Relaxed structures from a DFT study of interstitial V at the Lomer edge dislocation in Si (Fd-3m)

They can include metastable forms and reference structures, such as a clean host or a free molecule. Learned potentials proposed many of the starting structures, and made any amorphous part.

The defect in the dipole's cell (Si560V, charge +1, net moment 4 μB), relaxed in r2SCAN:
561
Lattice="19.118 -19.3038 -1.9265 19.1181 19.3038 1.9234 0 0 15.3992" pbc="T T T"
Si 19.213 -17.252 0.002
Si 21.227 -15.859 -0.005
Si 17.423 -15.826 -0.028
Si 15.893 -11.698 -0.009
Si 19.645 -11.716 -0.024
Si 23.475 -11.728 -0.006
Si 12.121 -11.533 -0.028
Si 25.454 -10.366 -0.004
Si 10.182 -10.278 -0.007
Si 14.057 -10.293 0.002
Si 17.781 -10.323 0.003
Si 21.568 -10.327 -0.008
Si 8.272 -6.47 -0.001
Si 12.115 -6.47 -0.002
Si 15.826 -6.307 -0.002
Si 19.529 -6.193 -0.003
Si 23.397 -6.163 -0.004
Si 27.349 -6.036 -0.002
Si 31.273 -6.038 -0.002
Si 10.193 -5.237 -0.001
Si 6.488 -5.021 -0.001
Si 13.898 -5.021 -0.001
Si 17.578 -4.813 -0.002
Si 21.394 -4.805 -0.002
Si 25.289 -4.738 -0.003
Si 33.334 -4.744 -0.003
Si 29.311 -4.575 -0.003
Si 9.003 -1.244 -0.002
Si 11.385 -1.244 -0.001
Si 5.411 -0.765 -0.001
Si 14.976 -0.764 -0.002
Si 1.538 -0.707 0.001
Si 18.848 -0.709 -0.002
Si 22.721 -0.667 -0.002
Si 35.907 -0.672 -0.003
Si 31.933 -0.568 -0.015
Si 26.662 -0.546 -0.003
Si 34.555 2.039 1.839
Si 18.851 -18.59 1.924
Si 21.426 -14.499 1.922
Si 17.699 -14.417 1.924
Si 23.412 -13.126 1.921
Si 15.823 -13.011 1.924
Si 19.612 -13.05 1.918
Si 10.193 -9.007 1.924
Si 14.052 -9.006 1.923
Si 17.782 -8.982 1.923
Si 21.556 -8.945 1.922
Si 25.451 -8.932 1.922
Si 29.313 -8.928 1.922
Si 8.259 -7.744 1.924
Si 12.126 -7.745 1.924
Si 15.895 -7.619 1.923
Si 19.628 -7.56 1.922
Si 23.475 -7.563 1.922
Si 27.377 -7.483 1.922
Si 10.194 -3.992 1.924
Si 6.582 -3.72 1.924
Si 13.805 -3.72 1.923
Si 17.388 -3.458 1.923
Si 21.214 -3.435 1.922
Si 25.161 -3.341 1.922
Si 33.462 -3.347 1.923
Si 29.307 -3.114 1.924
Si 8.505 -2.477 1.923
Si 11.882 -2.477 1.924
Si 4.985 -2.097 1.924
Si 15.401 -2.096 1.923
Si 19.198 -2.052 1.923
Si 23.055 -2.02 1.923
Si 35.563 -2.019 1.924
Si 27.056 -1.894 1.922
Si 31.566 -1.902 1.922
Si 7.942 1.895 1.923
Si 12.45 1.895 1.924
Si 3.943 2.022 1.924
Si 16.451 2.022 1.923
Si 20.31 2.054 1.923
Si 24.107 2.099 1.923
Si 27.626 2.483 1.921
Si 31.004 2.458 1.922
Si 10.196 3.11 1.924
Si 6.048 3.344 1.923
Si 14.345 3.342 1.924
Si 18.292 3.437 1.923
Si 22.119 3.462 1.923
Si 25.702 3.725 1.922
Si 32.914 3.717 1.908
Si 29.324 3.99 1.915
Si 8.26 7.483 1.923
Si 12.132 7.482 1.924
Si 16.038 7.569 1.924
Si 19.879 7.563 1.923
Si 23.61 7.625 1.922
Si 27.378 7.747 1.921
Si 10.196 8.926 1.924
Si 14.058 8.933 1.924
Si 17.955 8.956 1.924
Si 21.721 8.987 1.923
Si 25.454 9.012 1.923
Si 23.679 12.996 1.923
Si 16.11 13.136 1.925
Si 19.974 13.111 1.925
Si 18.109 14.499 1.925
Si 21.926 14.489 1.924
Si 19.21 -17.251 3.845
Si 21.224 -15.858 3.849
Si 23.475 -11.728 3.849
Si 25.454 -10.366 3.848
Si 14.058 -10.294 3.844
Si 17.782 -10.322 3.843
Si 21.566 -10.329 3.849
Si 8.272 -6.47 3.849
Si 12.115 -6.47 3.849
Si 15.826 -6.307 3.849
Si 19.529 -6.193 3.847
Si 23.397 -6.163 3.848
Si 27.349 -6.036 3.847
Si 31.274 -6.037 3.848
Si 10.193 -5.237 3.849
Si 6.489 -5.021 3.849
Si 13.898 -5.021 3.848
Si 17.578 -4.813 3.848
Si 21.395 -4.805 3.847
Si 25.289 -4.737 3.847
Si 33.336 -4.743 3.848
Si 29.312 -4.575 3.847
Si 9.003 -1.244 3.848
Si 11.385 -1.244 3.849
Si 5.412 -0.765 3.849
Si 14.976 -0.764 3.848
Si 1.544 -0.708 3.85
Si 18.848 -0.709 3.848
Si 22.72 -0.667 3.848
Si 35.918 -0.661 3.848
Si 26.66 -0.547 3.847
Si 31.946 -0.54 3.847
Si 7.546 0.545 3.849
Si 12.842 0.545 3.849
Si 3.606 0.67 3.849
Si 16.785 0.669 3.848
Si 20.657 0.711 3.848
Si 24.528 0.767 3.848
Si 34.1 0.758 3.849
Si 28.11 1.247 3.847
Si 30.488 1.24 3.847
V 34.732 3.515 3.849
Si 10.197 4.571 3.849
Si 6.178 4.741 3.848
Si 14.22 4.74 3.849
Si 18.112 4.807 3.848
Si 21.926 4.816 3.848
Si 25.6 5.024 3.848
Si 32.897 5.096 3.849
Si 29.292 5.223 3.847
Si 8.238 6.037 3.849
Si 12.158 6.035 3.849
Si 16.11 6.167 3.849
Si 19.975 6.196 3.848
Si 23.675 6.314 3.848
Si 27.381 6.474 3.848
Si 31.148 6.549 3.847
Si 17.955 10.347 3.849
Si 21.722 10.322 3.848
Si 25.456 10.295 3.848
Si 14.058 10.368 3.849
Si 16.037 11.733 3.849
Si 19.877 11.743 3.849
Si 23.612 11.683 3.848
Si 12.131 11.819 3.849
Si 22.117 15.845 3.849
Si 20.307 17.253 3.848
Si 17.421 -15.822 3.871
Si 15.895 -11.697 3.856
Si 19.643 -11.719 3.864
Si 12.121 -11.532 3.876
Si 10.182 -10.278 3.856
Si 18.29 15.871 3.851
Si 18.842 -18.59 5.773
Si 17.586 -14.468 5.786
Si 21.403 -14.493 5.774
Si 19.543 -13.101 5.775
Si 23.402 -13.132 5.773
Si 15.828 -12.989 5.788
Si 10.19 -9.002 5.781
Si 14.054 -9.01 5.773
Si 17.78 -8.985 5.771
Si 21.556 -8.947 5.776
Si 25.451 -8.932 5.773
Si 29.313 -8.928 5.772
Si 8.257 -7.741 5.777
Si 12.128 -7.748 5.771
Si 15.895 -7.62 5.773
Si 19.627 -7.562 5.77
Si 23.474 -7.563 5.773
Si 27.377 -7.483 5.772
Si 10.194 -3.992 5.774
Si 6.583 -3.721 5.774
Si 13.805 -3.72 5.773
Si 17.388 -3.458 5.772
Si 21.214 -3.435 5.772
Si 25.161 -3.341 5.772
Si 33.462 -3.346 5.773
Si 29.307 -3.113 5.77
Si 8.505 -2.477 5.773
Si 11.882 -2.477 5.774
Si 4.986 -2.097 5.774
Si 15.401 -2.097 5.773
Si 19.198 -2.052 5.773
Si 23.055 -2.02 5.772
Si 35.563 -2.02 5.771
Si 27.056 -1.894 5.773
Si 31.566 -1.902 5.773
Si 7.941 1.895 5.774
Si 12.45 1.895 5.774
Si 3.942 2.023 5.774
Si 16.451 2.021 5.773
Si 20.309 2.054 5.773
Si 24.106 2.099 5.774
Si 27.626 2.483 5.773
Si 31.004 2.457 5.772
Si 10.195 3.11 5.774
Si 6.047 3.344 5.774
Si 14.345 3.342 5.774
Si 18.292 3.437 5.773
Si 22.119 3.461 5.773
Si 25.702 3.725 5.773
Si 32.913 3.717 5.789
Si 29.325 3.989 5.78
Si 8.26 7.484 5.774
Si 12.132 7.482 5.774
Si 16.038 7.569 5.774
Si 19.879 7.563 5.773
Si 23.611 7.625 5.773
Si 27.378 7.748 5.774
Si 10.196 8.927 5.774
Si 14.058 8.934 5.774
Si 17.955 8.956 5.774
Si 21.721 8.987 5.773
Si 25.454 9.011 5.773
Si 23.68 12.995 5.773
Si 16.111 13.135 5.774
Si 19.975 13.11 5.773
Si 18.11 14.498 5.774
Si 21.927 14.489 5.773
Si 34.555 2.038 5.858
Si 19.202 -17.251 7.698
Si 21.218 -15.866 7.697
Si 17.393 -15.846 7.698
Si 15.894 -11.672 7.707
Si 19.633 -11.735 7.7
Si 23.472 -11.731 7.697
Si 12.128 -11.556 7.699
Si 25.452 -10.368 7.697
Si 10.193 -10.293 7.698
Si 14.049 -10.29 7.7
Si 17.786 -10.317 7.699
Si 21.556 -10.342 7.697
Si 8.271 -6.469 7.702
Si 12.116 -6.472 7.697
Si 15.826 -6.308 7.698
Si 19.529 -6.194 7.696
Si 23.397 -6.163 7.698
Si 27.349 -6.035 7.696
Si 31.273 -6.038 7.697
Si 10.194 -5.238 7.698
Si 6.488 -5.02 7.7
Si 13.898 -5.022 7.698
Si 17.578 -4.814 7.697
Si 21.394 -4.806 7.696
Si 25.289 -4.737 7.697
Si 33.333 -4.744 7.698
Si 29.311 -4.574 7.698
Si 9.003 -1.244 7.698
Si 11.385 -1.244 7.699
Si 5.41 -0.764 7.698
Si 14.976 -0.764 7.698
Si 1.537 -0.706 7.697
Si 18.848 -0.709 7.698
Si 22.72 -0.668 7.698
Si 35.906 -0.672 7.698
Si 31.931 -0.57 7.712
Si 26.662 -0.546 7.698
Si 7.545 0.545 7.699
Si 12.842 0.545 7.698
Si 3.603 0.67 7.698
Si 16.784 0.669 7.698
Si 20.657 0.711 7.698
Si 34.062 0.719 7.746
Si 24.528 0.765 7.699
Si 28.116 1.246 7.698
Si 30.497 1.236 7.705
Si 10.196 4.572 7.699
Si 6.173 4.741 7.699
Si 14.219 4.74 7.699
Si 18.112 4.807 7.698
Si 21.928 4.817 7.698
Si 25.606 5.025 7.698
Si 33.028 5.023 7.708
Si 29.311 5.238 7.701
Si 8.235 6.036 7.699
Si 12.157 6.035 7.699
Si 16.11 6.167 7.699
Si 19.976 6.196 7.698
Si 23.678 6.313 7.698
Si 27.39 6.473 7.698
Si 31.234 6.465 7.701
Si 17.955 10.347 7.699
Si 21.722 10.322 7.698
Si 25.455 10.295 7.698
Si 14.058 10.368 7.699
Si 16.037 11.733 7.699
Si 19.877 11.743 7.698
Si 23.611 11.683 7.697
Si 12.131 11.819 7.699
Si 22.117 15.845 7.698
Si 18.29 15.87 7.697
Si 20.307 17.253 7.697
Si 18.846 -18.595 9.623
Si 17.582 -14.485 9.621
Si 21.398 -14.495 9.621
Si 19.535 -13.107 9.621
Si 23.399 -13.135 9.621
Si 15.827 -12.996 9.623
Si 10.195 -9.013 9.624
Si 14.049 -9.004 9.623
Si 17.784 -8.979 9.623
Si 21.553 -8.951 9.621
Si 25.45 -8.933 9.621
Si 29.312 -8.929 9.621
Si 8.262 -7.748 9.624
Si 12.124 -7.744 9.623
Si 15.894 -7.62 9.623
Si 19.629 -7.559 9.622
Si 23.472 -7.566 9.621
Si 27.376 -7.484 9.621
Si 10.195 -3.993 9.623
Si 6.58 -3.718 9.623
Si 13.804 -3.721 9.623
Si 17.388 -3.459 9.622
Si 21.212 -3.437 9.622
Si 33.456 -3.351 9.625
Si 25.16 -3.34 9.622
Si 29.301 -3.121 9.627
Si 8.505 -2.478 9.623
Si 11.882 -2.477 9.624
Si 4.983 -2.095 9.624
Si 15.401 -2.097 9.623
Si 19.197 -2.052 9.623
Si 23.053 -2.021 9.622
Si 35.558 -2.028 9.624
Si 27.055 -1.895 9.623
Si 31.55 -1.916 9.634
Si 7.94 1.895 9.623
Si 12.449 1.895 9.623
Si 3.94 2.022 9.624
Si 16.45 2.021 9.623
Si 20.307 2.054 9.623
Si 24.102 2.099 9.623
Si 34.522 2.1 9.632
Si 27.62 2.48 9.623
Si 30.997 2.473 9.626
Si 10.195 3.11 9.623
Si 6.046 3.343 9.623
Si 14.344 3.342 9.624
Si 18.29 3.437 9.623
Si 22.116 3.461 9.623
Si 25.697 3.723 9.623
Si 32.919 3.714 9.628
Si 29.311 3.991 9.625
Si 8.259 7.483 9.623
Si 12.132 7.482 9.623
Si 16.038 7.569 9.623
Si 19.879 7.563 9.623
Si 23.611 7.625 9.623
Si 27.379 7.748 9.623
Si 10.195 8.926 9.623
Si 14.058 8.933 9.623
Si 17.955 8.956 9.623
Si 21.722 8.986 9.623
Si 25.455 9.011 9.623
Si 23.679 12.996 9.622
Si 16.11 13.136 9.623
Si 19.974 13.111 9.622
Si 18.109 14.499 9.622
Si 21.926 14.489 9.623
Si 19.203 -17.25 11.547
Si 21.218 -15.866 11.546
Si 17.394 -15.845 11.545
Si 15.894 -11.673 11.539
Si 19.633 -11.735 11.542
Si 23.473 -11.731 11.545
Si 12.128 -11.556 11.548
Si 25.452 -10.367 11.546
Si 10.193 -10.293 11.55
Si 14.049 -10.29 11.546
Si 17.786 -10.317 11.547
Si 21.556 -10.342 11.545
Si 8.271 -6.469 11.546
Si 12.116 -6.471 11.549
Si 15.826 -6.308 11.547
Si 19.528 -6.194 11.548
Si 23.397 -6.162 11.545
Si 27.346 -6.04 11.547
Si 31.27 -6.042 11.547
Si 10.194 -5.238 11.549
Si 6.488 -5.02 11.547
Si 13.897 -5.021 11.548
Si 17.578 -4.814 11.547
Si 21.393 -4.806 11.548
Si 25.288 -4.738 11.546
Si 33.332 -4.749 11.548
Si 29.306 -4.583 11.547
Si 9.003 -1.245 11.548
Si 11.385 -1.244 11.549
Si 5.41 -0.764 11.549
Si 14.976 -0.764 11.547
Si 1.539 -0.709 11.549
Si 18.847 -0.709 11.548
Si 22.719 -0.668 11.547
Si 35.901 -0.672 11.547
Si 31.951 -0.554 11.547
Si 26.659 -0.546 11.547
Si 7.546 0.545 11.548
Si 12.841 0.545 11.548
Si 3.603 0.669 11.549
Si 16.784 0.669 11.548
Si 20.656 0.711 11.547
Si 24.526 0.765 11.547
Si 34.088 0.753 11.546
Si 28.115 1.244 11.547
Si 30.496 1.237 11.547
Si 10.195 4.571 11.548
Si 6.172 4.741 11.548
Si 14.219 4.74 11.548
Si 18.112 4.808 11.548
Si 21.927 4.817 11.548
Si 25.606 5.025 11.547
Si 33.015 5.026 11.547
Si 29.31 5.24 11.547
Si 8.234 6.035 11.548
Si 12.157 6.035 11.548
Si 16.11 6.167 11.548
Si 19.975 6.196 11.548
Si 23.678 6.312 11.548
Si 27.389 6.473 11.547
Si 31.231 6.473 11.547
Si 17.955 10.347 11.548
Si 21.722 10.323 11.547
Si 25.455 10.295 11.547
Si 14.057 10.368 11.548
Si 16.037 11.733 11.548
Si 19.876 11.744 11.548
Si 23.611 11.683 11.547
Si 12.13 11.817 11.548
Si 22.114 15.847 11.547
Si 18.288 15.868 11.547
Si 20.304 17.254 11.546
Si 18.844 -18.59 13.473
Si 17.584 -14.467 13.458
Si 21.403 -14.493 13.469
Si 19.543 -13.101 13.467
Si 23.402 -13.132 13.469
Si 15.826 -12.989 13.459
Si 10.19 -9.002 13.467
Si 14.054 -9.01 13.473
Si 17.78 -8.986 13.474
Si 21.557 -8.945 13.465
Si 25.45 -8.933 13.471
Si 29.312 -8.929 13.472
Si 8.256 -7.741 13.471
Si 12.127 -7.747 13.475
Si 15.894 -7.62 13.473
Si 19.626 -7.562 13.474
Si 23.475 -7.563 13.469
Si 27.376 -7.484 13.472
Si 10.193 -3.992 13.473
Si 6.582 -3.72 13.473
Si 13.805 -3.72 13.473
Si 17.388 -3.458 13.472
Si 21.214 -3.435 13.472
Si 33.457 -3.35 13.47
Si 25.16 -3.341 13.471
Si 29.302 -3.12 13.468
Si 8.504 -2.477 13.473
Si 11.882 -2.477 13.474
Si 4.985 -2.097 13.474
Si 15.401 -2.097 13.472
Si 19.197 -2.052 13.472
Si 23.054 -2.02 13.472
Si 35.56 -2.028 13.47
Si 27.055 -1.895 13.471
Si 31.552 -1.915 13.462
Si 7.94 1.895 13.473
Si 12.449 1.895 13.473
Si 3.94 2.022 13.473
Si 16.45 2.021 13.473
Si 20.307 2.054 13.472
Si 24.102 2.098 13.472
Si 34.523 2.102 13.458
Si 27.62 2.48 13.471
Si 30.997 2.473 13.468
Si 10.195 3.11 13.473
Si 6.046 3.343 13.473
Si 14.344 3.342 13.473
Si 18.291 3.437 13.473
Si 22.116 3.461 13.473
Si 25.697 3.723 13.472
Si 32.919 3.715 13.466
Si 29.311 3.991 13.469
Si 8.259 7.483 13.473
Si 12.132 7.482 13.473
Si 16.037 7.569 13.473
Si 19.879 7.564 13.473
Si 23.611 7.625 13.472
Si 27.379 7.748 13.472
Si 10.195 8.926 13.473
Si 14.058 8.934 13.473
Si 17.955 8.957 13.473
Si 21.721 8.987 13.472
Si 25.455 9.011 13.472
Si 23.678 12.997 13.472
Si 16.109 13.134 13.474
Si 19.974 13.111 13.473
Si 18.108 14.498 13.473
Si 21.924 14.491 13.472
Si 34.067 0.721 15.345
Si 7.546 0.545 15.398
Si 12.842 0.545 15.398
Si 3.604 0.669 15.398
Si 16.784 0.669 15.397
Si 20.657 0.711 15.397
Si 24.528 0.766 15.397
Si 28.116 1.246 15.396
Si 30.497 1.237 15.389
Si 10.196 4.572 15.398
Si 6.173 4.741 15.397
Si 14.219 4.74 15.398
Si 18.112 4.808 15.398
Si 21.928 4.817 15.398
Si 25.606 5.025 15.396
Si 33.026 5.022 15.387
Si 29.31 5.238 15.393
Si 8.235 6.036 15.398
Si 12.157 6.035 15.398
Si 16.11 6.167 15.398
Si 19.976 6.196 15.398
Si 23.678 6.313 15.397
Si 27.389 6.473 15.396
Si 31.234 6.465 15.393
Si 17.955 10.347 15.399
Si 21.721 10.323 15.397
Si 25.454 10.296 15.397
Si 14.057 10.368 15.399
Si 16.037 11.733 15.399
Si 19.876 11.744 15.398
Si 23.61 11.684 15.397
Si 12.13 11.817 15.399
Si 22.115 15.846 15.398
Si 18.289 15.868 15.399
Si 20.305 17.253 15.398
